First-principles data

## alpha-quartz SiO2, nearest-neighbor Al_Si–Ga_Si pair, global-minimum configuration found for each charge state
HSE06 hybrid DFT results
remark: the pair may not be bound; not checked against measurements
ΔEf (q = -2, EF = E_VBM) at a hydrostatic volume change ΔV/V0 = -1.5%: 50 meV
ΔEf (q = -2, EF = E_VBM) at a hydrostatic volume change ΔV/V0 = +1.5%: -53 meV
change in defect formation energy at -2% biaxial strain in the (001) plane for charge state -2, with the Fermi level at the VBM: 154 meV
change in defect formation energy at +2% biaxial strain in the (001) plane for charge state -2, with the Fermi level at the VBM: -179 meV
formation energy at -1% strain under [100] uniaxial stress relative to the unstrained crystal, charge state -2, energetically most favourable orientation, Fermi level at the valence band maximum: 26 meV
formation energy at +1% strain under [100] uniaxial stress relative to the unstrained crystal, charge state -2, energetically most favourable orientation, Fermi level at the valence band maximum: -77 meV

## rock salt GaN with Mg on 12.5% of the cation sites and Sn on 12.5% of the cation sites, stress-free, one quasi-random Ga36Mg6Sn6N48 cell
r2SCAN meta-GGA results
remark: not checked against measurements
lattice constant a: 4.287 Å

## the reaction SiI2* → SiI* + I* on Mo/Si-terminated tetragonal MoSi2(110)
rev-vdW-DF2 results
remark: the saddle has no imaginary mode on a rigid slab
I-Si bond length in the transition state (breaking bond): 3.06 Å
total net Bader charge of the adsorbed species in the TS geometry: -0.38 e
zero-point vibrational energy correction to the forward reaction barrier: 0.00 eV

## NH3* → NH2* + H* step on the (111) facet of Rh precovered with 1.3 hfac per nm², 1.57 nm² cell, hfac: hexafluoroacetylacetonate
harmonic transition-state theory on r2SCAN+rVV10//rev-vdW-DF2 results
remark: the same calculation in rev-vdW-DF2 missed its lab check on clean surfaces' barriers; any barrier to entering the layer is left out; the slab's lower magnetic state isn't used
log10 of the reactive sticking probability at 300 °C, assuming no blocking by the layer: -2.7

## F2/(2×1)-O/W(110) with half a monolayer of threefold-site O, coverage 0.88 per nm², reacted: split into 2 × F (on W), 1 F-F bond opened
RPBE results
length of the shortest adsorbate-to-surface F-W bond: 2.10 Å

## IrO2 [P4_2/mnm], C at a vacancy trap on the O sublattice, C surrounded by 3 Ir and 1 O, including the cost of creating the vacancy, relative to C in diamond and pure elemental O
r2SCAN meta-GGA results
remark: not checked against measurements
E_sol (no ZPE): 2.95 eV

## gaseous WCl3I3
ωB97X-D3(BJ) results
permanent dipole moment: 0.38 D

## wurtzite AlN [P63mc], Al on N's site, net spin 1 μB at charge -1 and 0 μB at charge -2
DD-r2SCAN results
remark: such values missed their lab check
reorganization energy in charge state -1, from the optimized geometry of charge state -2: 0.70 eV
Huang–Rhys S of the final charge state -1 after a vertical transition at the geometry of charge state -2: 13
accepting-mode phonon energy ħΩ for charge state -1, along the -1/-2 configuration coordinate: 44 meV
reorganization energy in charge state -2, from the optimized geometry of charge state -1: 0.69 eV
Huang–Rhys S of the final charge state -2 after a vertical transition at the geometry of charge state -1: 13
accepting-mode phonon energy ħΩ for charge state -2, along the -1/-2 configuration coordinate: 44 meV

## rearranged form of amorphous Al2O3 with F, one impact of a neutral 25 eV Ar atom, incident along the normal, aimed at a point 0.1 Å from the middle of the widest gap between the top atoms, on a line that passes 0.39 Å from Al 1.4 Å below the top and 1.55 Å from O 0.9 Å below the top, slab at 0 K, depths below the host's highest atom, negative above it
r2SCAN molecular dynamics results
remark: one trajectory, not a mean; a learned potential made the glass
projectile depth after 55.5 fs: -0.05 Å
projectile depth after 76.1 fs: -0.49 Å
projectile depth after 118.1 fs: -1.49 Å
projectile depth after 138.3 fs: -1.98 Å
projectile depth after 158 fs: -2.46 Å
projectile depth after 199.7 fs: -3.46 Å

## reactant complex (RC) of the silylation MoI4(g) + SiHCl3(g) → Mo(SiCl3)I3(g) + HI(g), S = 1
r2SCAN-D4//ωB97X-D3(BJ) results
remark: not checked against measurements
relative enthalpy at 298 K (vs. separated reactants): -6.2 kJ/mol

## slab of Si(111) whose top-layer atoms are each capped with one H, etch step (*Si)3SiCl + HF(g) → (*Si)2SiClF + *SiH (HF breaking the Si-Si back bond), periodic slab with a lateral area of 1.15 nm²
r2SCAN+rVV10 results
remark: its k-points omit Γ, so the gap may be too wide
calculated pre-reaction bandgap of the thin slab with surface states: 1.43 eV

## β-Si3N4 [P6_3/m], Hf_Si, charge-neutral
PBEsol (partly with r2SCAN force constants) + T-matrix results
remark: not checked against measurements; this method makes the pure crystal's conductivity far too high
frequency of the lowest phonon-scattering resonance, sharp or broad, determined from scattering phase shifts: 2.8 THz

## monoclinic HfO2 [P2_1/c], nearest-neighbor C_O–Sn_Hf pair, global-minimum configuration found for each charge state
HSE06 hybrid DFT results
remark: its two charges lie on unlike sites or axes; not checked against measurements
(+2/-2) defect level above the top of the valence band: 3.01 eV
shift per unit pressure of the (+2/-2) defect level measured from the valence band edge, ET − EV: 4 meV/GPa
pressure coefficient of the energy separation from the (+2/-2) level up to the CBM: -4 meV/GPa

## uncoated rutile-phase TiO2(110), ordered monolayer of the sulfonic acid C12H26O3S (R-SO3H → RSO3* + H*, R = dodecyl, H* on a surface anion), 2.61 molecules/nm², 1 per cell
rev-vdW-DF2 results
remark: this kind of calculation missed its lab check; sensitive to the slab's thickness
z_max(molecules) − z_max(uncoated surface), excluding H atoms: 9.2 Å

## interstitial H near the interface of Al2O3 on cation-terminated In0.5Ga0.5As(001), 0.4 Å into the amorphous Al2O3 from interface 1, the upper cation-terminated (001) face of In0.5Ga0.5As against Al2O3, bonded to 1 O at charge +1, bonded to 1 In at charge -1
HSE06 hybrid DFT results
remark: one site in one model; one charge is only metastable; the H stays a proton, with its electrons on the stack's own atoms; a charge may be bound only by the small cell; this method missed its lab check; includes rebonding
position of the vertical 0 → +1 level above the top of the valence band of In0.5Ga0.5As: 1.06 eV
reorganization energy in the final charge state, q = 0 → +1: 0.44 eV
mass-weighted displacement ΔQ between charge states +1 and 0: 12.8 amu^½ Å

## tetragonal (P42/nmc) ZrO2 with Ga on 6.25% of the cation sites and compensating vacancies on 1.56% of the O sites, clamped to the polar phase's (111) plane at +2% biaxial strain, in its own lowest orientation, one quasi-random Zr30Ga2O63 cell
HSE06 on r2SCAN+rVV10 geometries results
remark: not checked against measurements; the tetragonal cell is distorted, and is tetragonal only on average
highest occupied level relative to that of the polar Pca2_1 film, aligned at the anions: -0.13 eV
conduction-band offset relative to the polar Pca21 film (anion-aligned): 0.25 eV

## GaN, nearest-neighbor Fe_Ga–P_N pair, charge 0, spin 5/2, about C3v symmetry, nucleus: N with 3 Ga at 1.94 Å and 1 Fe at 1.95 Å, 1.95 Å from the atom with the most spin, mean of 3 alike
HSE06 hybrid DFT results
smallest-magnitude principal value of the ¹⁴N hyperfine tensor: 3.39 MHz
intermediate-magnitude principal value of the ¹⁴N hyperfine tensor: 3.51 MHz
largest-magnitude principal component of the nitrogen-14 hyperfine interaction: 6.10 MHz
core contribution to A_iso(¹⁴N): -1.54 MHz

## amorphous gallium zinc oxide with an atomic Ga:Zn ratio of 5:1, O atom (bonded to 3 Ga; 2.83 Å from the defect) at an O vacancy holding two H (charge +2; as one H on metal and a hydroxyl; the missing O was bonded to 3 Ga; nearest metals Ga at 1.8 Å, Ga at 1.8 Å, Ga at 2.5 Å, Ga at 3.3 Å and Ga at 3.4 Å)
LAK on r2SCAN geometries results
remark: such values missed their lab check; a learned potential made the glass
¹⁷O C_Q: 5.95 MHz

## amorphous gallium zinc oxide with an atomic Ga:Zn ratio of 1:5, O atom (bonded to 2 Ga and 1 Zn; 3.64 Å from the defect) at interstitial H (charge -1; as H on metal; nearest metals Zn at 1.6 Å, Zn at 1.7 Å, Ga at 3.3 Å, Zn at 3.4 Å and Zn at 3.5 Å)
r2SCAN meta-GGA results
remark: not checked against measurements; a learned potential made the glass; usually not the lowest form at this charge; includes a lasting rearrangement of the glass; without the cell's charged background, about 0.2 eV higher per unit of positive charge; with the core hole its sign may differ
initial-state O 1s core-level binding energy shift relative to the O average in the defect-free film: 0.55 eV
O 1s binding energy shift in the initial-state approximation, relative to the same atom without the defect: -0.09 eV

## amorphous InGaZnO4 with 6.9 OH per nm², N atom (in C4H13N2OZr; bonded to 2 C and Zr) of the adsorbed product of the step O-Zr(NMe2)3* + H2O → O-Zr(NMe2)2(OH)* + HNMe2 (earlier: Zr(NMe2)4 binds at O-H and loses NMe2 as HNMe2), coverage 0.86 per nm²
HSE06 ΔSCF on r2SCAN+rVV10 geometries results
remark: its lab check passed, but had no case like this; one small patch, and a learned potential made the glass; the surface is metastable, as it has a lower form; the product may have lower forms
binding energy Eb of the nitrogen 1s level with respect to the vacuum level of the surface without adsorbates (calibrated to one measured line): 402.62 eV

## HfSiO4 [I4_1/amd], nearest-neighbor B_Si–F_O pair, global-minimum configuration found for each charge state
HSEsol results
remark: the pair may not be bound; not checked against measurements
trace of the relaxation volume tensor for q = -2, EF at the VBM: 0.2 Å3
relaxation volume for q = -2, EF at the CBM: -7.0 Å3
biaxial strain coefficient of the formation energy ((001) plane, tensile strain positive) in charge state -2, Fermi energy at the valence-band maximum: 65 meV/%
strain derivative of the defect formation energy for uniaxial stress along [100] (tensile strain positive), charge state -2, EF at the VBM, minimum over defect orientations: 12 meV/%
strain coefficient of the formation energy (tension positive) for uniaxial loading along [100] with free lateral relaxation, most positive over orientations, charge -2, Fermi level at EV: 50 meV/%

## 4H-SiC [P6_3mc], nearest-neighbor B_Si–S_C pair, 4H polytype, charge 0, spin 1/2, on the hexagonal site of C and the hexagonal site of Si, about Cs symmetry, nucleus: Si with 4 C at 1.88 to 1.89 Å, 5.65 Å from the atom with the most spin
DD-PBE0 on HSE06 geometries results
remark: the cell is far too small for this state; sensitive to the k-mesh
local spin population from Voronoi analysis: 0.013 electrons

## a-Ga2O3, O atom (bonded to 3 Ga; 3.48 Å from the defect) at interstitial H (charge -1; as a hydroxyl; nearest metals Ga at 2.4 Å, Ga at 2.5 Å, Ga at 2.7 Å, Ga at 3.3 Å and Ga at 3.3 Å)
r2SCAN meta-GGA results
remark: not checked against measurements; a learned potential made the glass; metals trap two of the electrons; includes a lasting rearrangement of the glass; without the cell's charged background, about 0.2 eV higher per unit of positive charge; with the core hole its sign may differ
initial-state O 1s core-level binding energy shift relative to the O average in the defect-free film: -0.45 eV
O 1s binding energy shift in the initial-state approximation, relative to the same atom without the defect: -0.09 eV

## Zn/Hf co-substituted Al0.67Sc0.33N in the layered hexagonal phase, kept flat, with cation-site fractions of 8.33% and 8.33%, respectively, 0 GPa, Al24Sc16Hf4Zn4N48 quasirandom supercell, single configuration
DFT (PBEsol) results
remark: the same calculation in HSE06 missed its lab check
calculated band gap Eg (counting any defect levels): 0.96 eV